DFT results

With r2SCAN, we obtain for a (010)-oriented surface of ordered Mg0.5Cd0.5S (space group Pna21) (slab thickness = 8.1 Å) an E_vac − E_CBM of 3.55 eV.
Calculations on a (010)-oriented surface of double perovskite Sr2ScSbO6 (space group P21/c) (slab thickness = 8.5 Å) with PBEsol yield an E_vac − E_CBM of 3.88 eV.
Calculations on a 2D sheet of Sn3S4Se2 (space group C2/m) (N = 2 layers) with r²SCAN+D3(BJ) yield an E_vac − E_CBM of 5.19 eV.
Calculations on a 2D sheet of CaCdI4 (space group C2/m) (N = 2 layers) with rVV10 yield an E_vac − E_CBM of 4.38 eV.
With HISS, we obtain for a (110)-oriented surface of K2MnHgCl6 (space group P-1) (slab thickness = 10.8 Å) (remark: not the ground state) an E_vac − E_CBM of 3.60 eV.
Calculations on a (001)-oriented surface of YTaN2O (space group Pnma) (slab thickness = 11.0 Å) with r²SCAN+rVV10 yield an E_vac − E_CBM of 2.97 eV.
With HSEsol, we obtain for the (100) surface of BaZnOS (space group Pca21) (12.5 Å film) an E_vac − E_CBM of 1.85 eV.
With r²SCAN+D3(BJ)-ATM, we obtain for a 2D sheet of Hf2Pt2S3Se5 (remark: doubtful) an E_vac − E_CBM of 5.00 eV.
Calculations on a (10-10)-oriented surface of CsCaI3 (space group R-3c) (slab thickness = 7.5 Å) with PBEsol yield an E_vac − E_CBM of 2.23 eV.
Calculations on a 2D sheet of Hf2Zr3S7Se3 (space group Cm) (layer count 1) with r²SCAN+D3(BJ) yield an E_vac − E_CBM of 5.14 eV.
With r2SCAN, we obtain for the (0001) surface of La2O3 (space group R-3c) (10.3 Å film) an E_vac − E_CBM of 0.55 eV. Measurements on La2O3 (P-3m1) find an electron affinity of 1.9 eV.
With PBEsol, we obtain for the (100) surface of CaPtH4 (space group Immm) (3.9 Å film) an E_vac − E_CBM of 3.43 eV.
Calculations on a (100)-oriented surface of RbCa2Cl5 (space group Immm) (slab thickness = 10.5 Å) with PBEsol yield an E_vac − E_CBM of 2.03 eV.
Calculations on the (11-20) surface of In3AlN3P (space group P3m1) (5.3 Å film) with vdW-DF2 yield an E_vac − E_CBM of 4.69 eV.
Calculations on a (110) surface slab of Cd2ZnSe3 (thickness ≈ 8 Å, indexed as {21-30} in the underlying hexagonal cell) with PBEsol yield an E_vac − E_CBM of 4.14 eV.
Calculations on a (100)-oriented surface of AgCd2AlO4 (space group I-42m) (slab thickness = 5.1 Å) with PBEsol yield an E_vac − E_CBM of 5.57 eV.